[HSE06 hybrid DFT] wurtzite AlN in P63mc, Ir_{Al}, charge +1, spin 1/2, about C1 symmetry, nucleus: Al with 4 N at 1.87 to 1.92 Å, 3.17 Å from the atom with the most spin: ²⁷Al nuclear quadrupole coupling constant (NQCC) = 3.68 MHz, asymmetry parameter η = 0.57, integrated spin magnetization in the atom's Voronoi volume = 0.008 electrons, PAW-sphere s spin population of the atom = 0.002 electrons, p-orbital spin population in the atom's PAW sphere = 0.002 electrons, N_d↑ − N_d↓ in the atom's PAW sphere = 0.001 electrons